amorphous InGaZnO4 of low density (5.53 g/cm³), O atom (bonded to 1 In and 2 Ga at 1.81 to 2.15 Å), defect-free, quenched sample 5
functional: r2SCAN meta-GGA
remark: such values missed their lab check; a learned potential made the glass
¹⁷O quadrupolar coupling constant C_Q: 5.66 MHz
EFG asymmetry parameter η: 0.45

gaseous ZrMe⁺, triplet, cation of: methylzirconium
functional: PBE0-D3(BJ)//ωB97X-D3(BJ)
remark: the singlet is spin-contaminated, so the true gap is probably about twice this
S–T gap E_singlet − E_triplet (without ZPVE): 0.22 eV

the reaction AlH(acac)* → Al(acac)* + H* on Al/Sc-terminated Al3Sc(111), acac: acetylacetonate
functional: rev-vdW-DF2
remark: this method puts whole depositions too far uphill
surface reaction energy ΔE, each adsorbate in its own cell: -0.01 eV

amorphous 2:3:1 indium-gallium-zinc oxide, Ga atom (bonded to 5 O; to 4 O without the defect; 3.61 Å from the defect) at interstitial H (charge +1; as a hydroxyl; nearest metals Ga at 2.4 Å, Ga at 2.5 Å, Ga at 2.8 Å, Ga at 2.8 Å and In at 3.2 Å)
functional: r2SCAN meta-GGA
remark: not checked against measurements; a learned potential made the glass; without the cell's charged background, about 0.2 eV higher per unit of positive charge; with the core hole its sign may differ
initial-state contribution to the Ga 1s binding energy shift from the average over Ga atoms in the defect-free film: 0.17 eV
initial-state gallium 1s core-electron binding energy minus that of the same atom without the defect: 0.04 eV

clean Mo(110) surface, reaction MoCp2H2 → MoH(C5H5)2* + H* (MoCp2H2 = bis(cyclopentadienyl)dihydridomolybdenum), 1.12 nm² cell
functional: r2SCAN+rVV10
remark: this method missed its lab check on barriers; a lower path may exist; the adsorbed molecule has a nearly broken bond; the saddle may be that of another motion
transition-state energy relative to the adsorbed state: 0.33 eV

bare W(110), Si2Cl6 adsorbed on a full inhibitor layer of butanethiol (bound by BuSH → C4H9* + S* + ½ H2; 2.7 per nm²), less one molecule per cell,, 1.48 nm² cell
functional: optB88-vdW//r2SCAN+rVV10
remark: not checked against measurements
molecular E_ads, negative for exothermic adsorption: -0.88 eV

SiC in P6_3mc, 4H polytype, in uniaxial strain normal to (10-10), lateral lattice held
functional: r2SCAN meta-GGA
bond distance r_Si–C (bond with the largest elongation, ε_tensile = 0%): 1.885 angstrom
bond distance r_Si–C (bond with the largest elongation, ε_tensile = 1.2%): 1.900 angstrom
bond distance r_Si–C (bond with the largest elongation, ε_tensile = 3%): 1.923 angstrom
bond distance r_Si–C (bond with the largest elongation, ε_tensile = 6%): 1.966 angstrom
bond distance r_Si–C (bond with the largest elongation, ε_tensile = 9%): 2.017 angstrom
bond distance r_Si–C (bond with the largest elongation, ε_tensile = 12%): 2.077 angstrom

amorphous SiO2 with 4.1 OH per nm², band of the rock of CH2 bonded to C and Si (mixed with the rock of CH2 bonded to two C; the lower in wavenumber of 2 such; one mode per cell) at the reacting site after the step O-H* + Si(nPr)(OMe)3 → O-Si(nPr)(OMe)2* + MeOH, 1.5 nm² cell
functional: DFT (PBEsol)
remark: such values missed their lab check in r2SCAN+rVV10; one small patch, and a learned potential made the glass; the product may have lower forms; less sure, as it couples to atoms that were held
harmonic frequency: 655 1/cm

amorphous 2:1:3 indium-gallium-zinc oxide, O atom (bonded to 1 In and 3 Zn; 3.36 Å from the defect) at an O vacancy (charge +2; the missing O was bonded to 1 In and 2 Zn; nearest metals Zn at 2.2 Å, Zn at 2.3 Å, In at 2.4 Å, Zn at 3.1 Å and In at 3.1 Å)
functional: HSE06 on r2SCAN geometries
remark: such values missed their lab check; a learned potential made the glass
¹⁷O quadrupolar coupling constant C_Q: -1.90 MHz

gas-phase dissociative electron attachment e⁻ + AcOMe → CH3OCO⁻ + CH3, parent molecule: methyl acetate
functional: ωB97M-V//ωB97X-D3(BJ)
remark: not checked against measurements
thermochemical threshold at 0 K: 2.70 eV

TaN in P-6m2, WC-type structure, in compression along [0001], other stresses relaxed
functional: r2SCAN meta-GGA
lateral strain in the [2-1-10] direction at 12% axial compression: 2.6 %
lateral strain in the [2-1-10] direction at 14% axial compression: 3.2 %
lateral strain in the [2-1-10] direction at 16% axial compression: 3.8 %
lateral strain in the [2-1-10] direction at 18% axial compression: 4.5 %
lateral strain in the [2-1-10] direction at 20% axial compression: 5.3 %

dimerized Si(100) (2×1) with a monolayer of H, one on each dimer atom, C atom (in C3H6O2; bonded to 2 O and C, and to Si of the surface) of reacted EtCOOH (inserted into a surface Si-Si bond), coverage 0.85 per nm²
functional: HSE06 ΔSCF on r2SCAN+rVV10 geometries
remark: other products may be lower
C 1s core-electron binding energy (CEBE) from the adsorbate-free substrate's vacuum level on a scale anchored to one measured line: 291.92 eV